{"formula": "InGaTa2O8", "sg": "Cm", "xc": "DFT-PBEsol", "volume per atom [Å^3/atom]": 13.4}
{"formula": "Au3Pt5", "sg": "R-3m, #166", "xc": "SevenNet-0 (machine-learned potential)", "remark": "without LO-TO splitting", "highest-frequency Γ mode without LO–TO splitting [cm^-1]": 135}
{"formula": "Pd3Si", "sg": "Pm-3m, #221", "case": "constrained to the Ni3Si lattice", "xc": "DFT-PBEsol", "C44 [GPa]": 320.5, "polycrystalline Poisson's ratio ν (Hill average)": 0.363, "aggregate compressional wave velocity VP [km/s]": 8.768, "aggregate shear-wave velocity VS [km/s]": 4.063, "Debye temperature from elastic constants [K]": 624.9}
{"formula": "NbY3O7", "sg": "Cmcm, #63", "xc": "DFT-PBEsol", "remark": "doubtful", "electron band mass [mₑ]": 1.97}
{"formula": "ZnHgMg2S4", "sg": "Cm, #8", "case": "(010) in-plane biaxial strain of +3%, no out-of-plane cell relaxation", "xc": "PET-OMat-S (machine-learned potential)", "energy difference ΔE with respect to the unstrained lattice [meV/atom]": 15.99, "mean biaxial stress (tension positive) [GPa]": 3.468}
{"formula": "Sc2Y2GaN5", "sg": "R-3m", "xc": "DFT-PBEsol", "remark": "doubtful: the gap is so narrow that the bands may be inverted", "directionally averaged hole effective mass (harmonic mean) [mₑ]": 0.539}
{"formula": "ZnAgLaSr", "sg": "Cm, #8", "xc": "MS-B86bl", "calculated Eg [eV]": 0.00}
{"formula": "Ga2Hg3CdAg2S8", "sg": "P1, #1", "case": "pressurized to 8 GPa", "xc": "DFT (r2SCAN)", "calculated density [g/cm³]": 6.646, "nearest-neighbor distance averaged over all atoms [Å]": 2.311, "mean Hg-site bond distance (CN = 4) [Å]": 2.515}